DFT results

1. CuAg2Al3S6 [C2]: PBEsol theoretical band gap 1.3 eV